CaMg2P2O8 [P-3] / PBEsol / low-frequency dielectric constant: 7.5